According to G₀W₀@r2SCAN, BaMg<sub>2</sub>N<sub>4</sub>W (space group I-42m) has a calculated G0W0 direct quasiparticle gap of 4.02 eV.

At the G₀W₀@r2SCAN level, (C<sub>2</sub>H<sub>6</sub>)(CH<sub>4</sub>)(HCl)<sub>2</sub>(PBrF<sub>2</sub>) (space group P1) (gap: G0W0) shows a calculated G0W0 direct quasiparticle gap of 8.76 eV.

At the G₀W₀@r2SCAN level, Ca<sub>2</sub>Cl<sub>2</sub>F<sub>12</sub>Ge<sub>3</sub> (space group P1) (gap: G0W0) shows a calculated G0W0 direct quasiparticle gap of 7.76 eV.

At the G₀W₀@r2SCAN level, Mg<sub>3</sub>Na<sub>3</sub>Sc<sub>3</sub>Se<sub>8</sub>Te (space group Cm) (gap: G0W0) (remark: may be a smaller cell's indirect gap) shows a calculated G0W0 direct quasiparticle gap of 3.50 eV.

According to G₀W₀@r2SCAN, Cl<sub>5</sub>ErRb<sub>2</sub> (space group Pnma) (remark: 4f levels left out) has a calculated G0W0 direct quasiparticle gap of 8.30 eV.

At the G₀W₀@r2SCAN level, Dy<sub>2</sub>NaNbO<sub>6</sub> (space group P2<sub>1</sub>/c) (gap: G0W0) (remark: 4f levels left out) shows a calculated G0W0 direct quasiparticle gap of 5.90 eV.

According to G₀W₀@r2SCAN, Sr9Y2O12 (space group P-3m1) (gap: G0W0) has a calculated G0W0 direct quasiparticle gap of 5.82 eV.

According to G₀W₀@r2SCAN, F<sub>6</sub>Li<sub>3</sub>Tl (space group Pna2<sub>1</sub>) (gap: G0W0) has a calculated G0W0 direct quasiparticle gap of 7.10 eV.

According to G₀W₀@r2SCAN, Ba<sub>4</sub>Bi<sub>2</sub>NbO<sub>12</sub>Y (space group P2/m) (gap: G0W0) has a calculated G0W0 direct quasiparticle gap of 2.88 eV.

According to G₀W₀@r2SCAN, In<sub>3</sub>Nd<sub>2</sub>O<sub>9</sub>Y (space group P6<sub>3</sub>cm) (gap: G0W0) (remark: 4f levels left out) has a calculated G0W0 direct quasiparticle gap of 4.25 eV.

At the G₀W₀@r2SCAN level, O<sub>2</sub>Sr (space group I4/mmm) (gap: G0W0) shows a calculated G0W0 direct quasiparticle gap of 5.91 eV.

According to G₀W₀@r2SCAN, O<sub>2</sub>SrZn (space group Pnma) has a calculated G0W0 direct quasiparticle gap of 4.46 eV.

According to G₀W₀@r2SCAN, Ba<sub>2</sub>O<sub>9</sub>Re<sub>2</sub> (space group Pnma) (gap: G0W0) has a calculated G0W0 direct quasiparticle gap of 4.75 eV.

At the G₀W₀@r2SCAN level, Ba<sub>4</sub>Bi<sub>2</sub>O<sub>12</sub>ScTa (space group P2/m) (gap: G0W0) (remark: may be a smaller cell's indirect gap) shows a calculated G0W0 direct quasiparticle gap of 2.10 eV.

According to G₀W₀@r2SCAN, Er<sub>4</sub>F<sub>21</sub>INa<sub>3</sub>O<sub>3</sub>Rb<sub>7</sub> (space group R3m) (gap: G0W0) (remark: 4f levels left out) has a calculated G0W0 direct quasiparticle gap of 8.29 eV.

According to G₀W₀@r2SCAN, MgNaScSe<sub>2</sub>Te (space group Imm2) has a calculated G0W0 direct quasiparticle gap of 2.12 eV.